r²SCAN run on Sr₂MgRhO₆ (strontium magnesium rhodium oxide) (#87), (100) slab, 5.5 Å film (remark: not the ground state) finished: specific surface energy = 1.3 J/m2
WC run on V-Ni compound VNi (#129), (001) slab, 10.8 Å film (remark: doubtful: it includes the strain energy of another functional's geometry) finished: specific surface energy = 3.5 J/m2
r²SCAN run on Fe-Co-Ni compound Fe₃Co₂Ni (#99), (110) slab, 3.5 Å film (remark: doubtful: it includes the strain energy of another functional's geometry) finished: specific surface energy = 2.3 J/m2
optB88-vdW run on Pb₃Se₂Te (#164), (112̄0) slab, 8.8 Å film (remark: doubtful: it includes the strain energy of another functional's geometry) finished: specific surface energy = 0.4 J/m2
WC run on AlSiCN (#156), (112̄0) slab, 9.3 Å film (remark: doubtful: it includes the strain energy of another functional's geometry) finished: specific surface energy = 2.6 J/m2
HSE06 run on Heusler NbCo₂Ga, (110) slab, 8.3 Å film (remark: doubtful: it includes the strain energy of another functional's geometry) finished: specific surface energy = 2.6 J/m2
optB86b-vdW run on Hf-Zr-Bi compound HfZrBi (#107), (110) slab, 10.6 Å film (remark: doubtful: it includes the strain energy of another functional's geometry) finished: specific surface energy = 1.4 J/m2
MACE-MPA-0 (machine-learned potential) run on Ca-Rh-Au compound Ca₄RhAu₃ (#166), (101̄0) slab, 4.3 Å film finished: specific surface energy = 0.6 J/m2
LDA run on CaZnAs (calcium zinc arsenide) (#12), (010) slab, 10.5 Å film (remark: doubtful: it includes the strain energy of another functional's geometry) finished: specific surface energy = 0.8 J/m2
HSE06 run on CrB-type LaGa (Cmcm), (100) surface, 4.5 Å film (remark: doubtful: it includes the strain energy of another functional's geometry) finished: specific surface energy = 1.0 J/m2
r²SCAN run on Fe5Pt4Pd (P2/m), (110) surface, 4.6 Å film finished: specific surface energy = 1.9 J/m2
r²SCAN+rVV10 run on Co-Pd-Ni compound Co₃PdNi₂ (#187), (112̄0) slab, 7.6 Å film (remark: doubtful: it includes the strain energy of another functional's geometry) finished: specific surface energy = 2.4 J/m2
PBEsol run on KAg₃Te₂ (potassium silver telluride) (#12), (100) slab, 15.7 Å film finished: specific surface energy = 0.4 J/m2
PBEsol run on ZrNb₂C₃ (zirconium niobium carbide) (#71), (010) slab, 6.8 Å film finished: specific surface energy = 1.7 J/m2
PBEsol run on Ba₄In₂O (barium indium oxide) (#141), (001) slab, 7.6 Å film finished: specific surface energy = 0.5 J/m2
HSE06 run on LaRu₂Ge₂ (lanthanum ruthenium germanide) (#139), (100) slab, 8.5 Å film (remark: doubtful: it includes the strain energy of another functional's geometry) finished: specific surface energy = 2.0 J/m2